Simulation summary

Task: estimate the DFT-PBEsol result for Mg3La2Zn3 (R3m).
Answer: mean density of states in a window of roughly ±0.4 eV centred on EF 0.453 states/eV per atom

Task: estimate the SG4 result for nickel at the zinc position (NiZn) in Sr3ZnN (R-3m) (site fraction 1/7).
Answer: mean density of states in a window of roughly ±0.4 eV centred on EF 0.755 states/eV per atom